First-principles data

Task: estimate the r²SCAN+rVV10 result for RhWP (space group #62) (nonmagnetic calculation).
Answer: D_calc 13.05 g cm⁻³, cohesive energy (E_coh) 6.36 eV per atom and density of states at the Fermi energy 0.284 per eV per atom

Q: What does r²SCAN+U+rVV10 give for iron(III) oxide bromide (FeOBr) (space group #29)?
A: The net magnetization is 0.00 μB/atom.

Task: estimate the r²SCAN+rVV10 result for SnNb2O5 (space group P2/c).
Answer: average volume per atom 13.9 Å3/atom

Task: estimate the hybrid DFT (HSE06) result for HgMnS2 (space group I-42d).
Answer: calculated band gap Eg 2.05 eV

Task: estimate the DFT (r2SCAN) result for MnSm2BaHPO2F2 (space group #160).
Answer: formation enthalpy -2.78 eV per atom

Q: What does DFT (r2SCAN) give for TcNdAsO (space group #129) (remark: 4f moments left out; the magnetic order is undecided)?
A: The net magnetization is 0.19 μB/atom.

Q: What does r²SCAN+rVV10 give for LiC3F18P (space group #146)?
A: The net magnetization is 0.00 μB/atom.

Q: What does DFT (r2SCAN) give for the (212) face of MnMoNbB2 (space group #127)?
A: The workfunction is 4.20 eV.

Task: estimate the DFT (r2SCAN) result for BP3N6 (space group #5).
Answer: formation enthalpy -0.28 eV per atom

Task: estimate the r²SCAN+rVV10 result for Ni2·H2O (space group Cmm2).
Answer: formation enthalpy -0.59 eV per atom

Q: What does DFT (r2SCAN) give for the (210) face of double perovskite InCs2SbCl6 (remark: perhaps lowered by a distortion)?
A: The specific surface energy is 0.12 J/m².

Task: estimate the r²SCAN+rVV10 result for the (021) face of cobalt(III) oxyhydroxide (CoO2H) (space group #60) (nonmagnetic calculation).
Answer: specific surface energy 2.00 J/m²

Task: estimate the DFT (r2SCAN) result for Ti3Tc2Os2Sb2 (space group R-3m).
Answer: net magnetization 0.00 μB/atom

Task: estimate the r²SCAN+U result for Mn4SiO10 (space group #113).
Answer: maximum local moment m_max 2.52 μB, magnetisation μ0M 0.00 T and E(lowest non-FM order) − E(FM) -31 meV per magnetic atom

Task: estimate the optB86b-vdW result for InAlTeS (space group P3m1).
Answer: average volume per atom 28.6 Å3/atom

Task: estimate the hybrid DFT (HSE06) result for zinc metaborate (ZnB2O4) (space group #148).
Answer: average volume per atom 8.4 Å3/atom

Task: estimate the DFT (r2SCAN) result for HfMnZn2 (space group Pmm2).
Answer: maximum local moment m_max 3.93 μB, magnetisation μ0M 0.00 T, magnitude of the spin polarization at the Fermi level 0.00 % and E(lowest non-FM order) − E(FM) -36 meV per magnetic atom

Task: estimate the hybrid DFT (HSE06) result for antifluorite Li2Se (space group Fm-3m).
Answer: calculated band gap Eg 3.82 eV

Q: What does DFT (r2SCAN) give for Co3Zr3GeSi2 (space group #189)?
A: The bulk modulus K is 156 GPa.

Task: estimate the r²SCAN+rVV10 result for MoTiO4F2 (space group #6).
Answer: formation enthalpy -2.80 eV per atom

In the lab, BaMoO3 (Pm-3m) shows a shear modulus of 94 GPa (cubic perovskite).
Q: What does DFT (r2SCAN) give for cubic perovskite BaMoO3 (space group Pm-3m)?
A: The modulus of rigidity is 96 GPa and the Young's modulus E is 245 GPa.

Task: estimate the r²SCAN+rVV10 result for VIn2AsSe6 (space group #11).
Answer: average volume per atom 23.6 Å3/atom

Q: What does r²SCAN+rVV10 give for VBSeS3 (space group #12)?
A: The formation enthalpy is -0.70 eV per atom.

Q: What does the RPA on the spins' coupling (on r²SCAN+U's orbitals) give for Re(NH3)2O(OH)2·2H2O (space group #14)?
A: The E_AFM − EFM (RPA) is -578 meV per magnetic atom and the RPA superexchange coupling across one anion is -288.9 meV.